{"compound": "bare molybdenum (110) substrate", "system": "band of the bend of CH bonded to two C and Mo (the 3rd highest in wavenumber of 3 such; 2 modes per cell) at the reacting site after the step C5H5* → C5H4* + H* (earlier: Cp is adsorbed alone), simulation cell of 1.1 nm²", "method": "GGA-PBEsol", "remark": "such values missed their lab check in r2SCAN+rVV10; the product may have lower forms", "intensity-weighted ⟨ν̃_harm⟩ [cm-1]": 766}
{"compound": "otherwise bare Si(001)-2×1", "system": "band of the Si-Cl stretch of Cl bonded to Si (one mode per cell) at the reacting site before the step Cl* + H* → HCl(g) (at neighbouring atoms of two dimers in one row (Si-Cl and Sn-H)), simulation cell of 2.4 nm²", "method": "rev-vdW-DF2", "harmonic frequency [cm-1]": 508}
{"compound": "α-cristobalite SiO2(101) with a single-silanol density of 4.9 nm⁻²", "system": "band of the C-C stretch of CH3 bonded to C (mixed with the N-C stretch of CH2 bonded to C and N; rock of CH3 bonded to C; the lower in wavenumber of 2 such; one mode per cell) at the reacting site before the step O-Hf(NEtMe)(OH)2* + H2O → O-Hf(OH)3* + HNEtMe (earlier: Hf(NEtMe)4 binds at O-H and loses NEtMe as HNEtMe, then H2O replaces the grafted group's NEtMe with OH, releasing HNEtMe (twice)), simulation cell of 1.6 nm²", "method": "GGA-PBEsol", "remark": "such values missed their lab check in r2SCAN+rVV10", "harmonic frequency [cm-1]": 886}
{"compound": "bare ruthenium (0001) substrate", "system": "gain peak (mostly the C-H stretch of CH3 bonded to Ru and Si; the higher in wavenumber of 2 such) in the infrared difference spectrum (after less before, reacting groups only, field normal to the surface, 20 cm-1 line width) of the step SiHMe3 → SiMe3* + H*, simulation cell of 1.0 nm²", "method": "r²SCAN+rVV10", "remark": "such values missed their lab check in r2SCAN+rVV10; the product may have lower forms", "harmonic frequency [cm-1]": 3021}
{"compound": "β-Si3N4(0001) with 6.0 OH/nm² and 6.0 NH/nm²", "system": "band of the O-H stretch of hydrogen-bonded OH bonded to Si (one mode per cell) at the reacting site after the step O-H* + HfCl4 → O-HfCl3* + HCl, simulation cell of 1.5 nm²", "method": "r²SCAN+rVV10", "remark": "such values missed their lab check in r2SCAN+rVV10; the product may have lower forms", "harmonic frequency [cm-1]": 3685, "ω_harm (D in place of H) [cm-1]": 2681}
{"compound": "amorphous InGaZnO4 surface model (OH coverage = 6.9 nm⁻²)", "system": "band of the O-H stretch of OH bonded to two Zn (mixed with the O-H stretch of OH bonded to Ga and In; one mode per cell) at the reacting site after the step O-H* + O-SiH3* → (O)2SiH2* + H2 (earlier: SiH3(NiPr2) binds at O-H and loses NiPr2 as HNiPr2), simulation cell of 1.2 nm²", "method": "rev-vdW-DF2", "remark": "such values missed their lab check in r2SCAN+rVV10; one small patch, and a learned potential made the glass; the product may have lower forms", "harmonic frequency [cm-1]": 3638}
{"compound": "GaN", "system": "Be interstitial defect adjacent to a Fe-for-Ga substitution, charge +1, Cs symmetry, local vibrational mode: the highest of 7", "method": "r²SCAN", "harmonic vibrational frequency [cm-1]": 916}
{"compound": "hydroxylated monoclinic HfO2(-111), with 2.3 terminal OH and 2.3 bridging OH per nm²", "system": "band of the O-H stretch of hydrogen-bonded OH bonded to two Hf (one mode per cell) at the reacting site before the step O-H* + AlMe3 → O-AlMe2* + CH4, 1.3 nm² cell", "method": "GGA-PBEsol", "remark": "such values missed their lab check in r2SCAN+rVV10", "harmonic frequency [cm-1]": 2687}
{"compound": "hydroxylated α-Al2O3(0001) surface with 15.3 bridging OH groups per nm²", "system": "band of the bend of OH bonded to two Al and Ru (the 2nd highest in wavenumber of 3 such; one mode per cell) at the reacting site after the step O-H* + RuCp2 → O-Ru(C5H5)* + CpH, simulation cell of 1.4 nm²", "method": "rev-vdW-DF2", "remark": "such values missed their lab check in r2SCAN+rVV10; the product may have lower forms", "harmonic frequency [cm-1]": 1031}
{"compound": "CdTe", "system": "H interstitial defect adjacent to a missing Te atom, charge -1, C2v symmetry, local vibrational mode: the 3rd highest of 3, a bend or wag of H across its bonds to Cd and Cd", "method": "RPBE at r²SCAN's lattice", "remark": "the cell may be too small", "harmonic wavenumber for a supercell of 64 lattice sites with single-k-point sampling [cm-1]": 433}